Formula & System & Functional & Remark & Result \\
\hline
h-BN & defect pair of a substitutional oxygen impurity at the nitrogen site and a substitutional aluminum impurity at the boron site (ON–AlB), experimental lattice constants, q = -1 & r2SCAN & - & Bader charge of N (mean over 2 atoms 3.3 Å from the defect's centre) -2.23 e; Bader charge of N (one atom 3.4 Å from the defect's centre) -2.22 e; Bader charge of N (mean over 2 atoms 3.6 Å from the defect's centre) -2.21 e; Bader charge of B (mean over 2 atoms 4.4 Å from the defect's centre) 2.21 e \\
bare (10$\bar{1}$0)-oriented β-Si$_{3}$N$_{4}$ surface & Cl atom (bonded to Si; one of 3 alike) of intact adsorbed SiCl4, areal coverage of 0.76 per square nanometer & r²SCAN ΔSCF on r²SCAN+rVV10 geometries & its lab check passed, but had no case like this; at best metastable, as a reacted form is lower & core-level Cl 2p3/2 binding energy (from the vacuum level of the adsorbate-free surface, calibrated to one measured line) 206.76 eV \\
clean (001)-oriented slab of monoclinic HfO$_{2}$ & etch step *HfF3 + HF(g) → *HfF3-F + H (on 1 OH), where F is shared with Hf (HF splitting its H-F bond; once the site has reacted with 3 HF), periodic surface cell, 1.06 nm² in area & r²SCAN+rVV10 & the surface is metastable, as it has a lower form & length of the new Hf-F bond in the product 2.12 Å \\
COOH adsorbed on Ir(111) precovered with 1.2 (EtCp) per nm² & 1.61 nm² cell & optB88-vdW//rev-vdW-DF2 & the same calculation in rev-vdW-DF2 missed its lab check on clean surfaces; the clean surface's cell may differ in width & change in adsorption energy from the clean surface (positive if weaker) -0.12 eV \\
ZrCl$_{4}$ adsorbed on bare Si(111), with adatoms and rest atoms (2×2) & molecular adsorption, coverage 0.65 nm⁻² & HSE06-D3//r²SCAN+rVV10 & the same calculation in r2SCAN+rVV10 missed its lab check; partly dissociated, with a bond stretched by over 18%; at best metastable, as a reacted form is lower in r2SCAN+rVV10 & adsorption energy (negative if bound) -1.69 eV \\
Sr/Zr co-substituted wurtzite GaN with cation-site fractions of 25% Sr and 25% Zr & zero stress, single Ga$_{24}$Sr$_{12}$Zr$_{12}$N$_{48}$ SQS, homogeneous polarization switching via the nonpolar h-BN-like phase & HSE06 on r²SCAN+rVV10 geometries & - & calculated band gap (at the transition state) 2.2 eV \\
Ge & defect pair of a substitutional silicon atom and a substitutional silicon atom (SiGe–SiGe), at the measured lattice, charge 0, D3d symmetry, local vibrational mode: the 2nd highest of 3, shared by the defect's Si and Si, 2-fold degenerate & r2SCAN & - & harmonic wavenumber 390 cm-1; harmonic wavenumber (64-site cell, one k-point) 382 cm-1; harmonic wavenumber (³⁰Si in place of ²⁸Si at both of the defect's Si) 380 cm-1 \\
surface reaction CH$_{3}$CH$_{2}$OH* → CH$_{2}$CH$_{2}$OH* + H* over Ru(0001) at a Me-amd coverage of 3.1 per nm² & 1.59 nm² cell, Me-amd: N,N'-dimethylacetamidinate & r²SCAN+rVV10//rev-vdW-DF2 & not checked against measurements & reaction energy (each species adsorbed separately) 0.29 eV \\